## clean NiSi(010) slab (Miller indices referred to the Pnma cell with b shortest), surface Ni atom (bonded to 4 Si, and to 2 C of the adsorbate; 0.1 Å above the adsorbate-free surface's top heavy atom) beside intact adsorbed CoCp2, surface coverage 0.89 nm⁻²
r2SCAN+rVV10 results
remark: the thin slab distorts; the surface is metastable, as it has a lower form; partly dissociated, with a bond stretched by over 18%; a bond of the surface opens
Ni-Si bond length (min): 2.22 Å
largest bonded Ni–Si distance: 2.35 Å
distance from Ni to the nearest C atom of the adsorbate: 2.27 Å
d$_{max}$(Ni–C_ads): 2.37 Å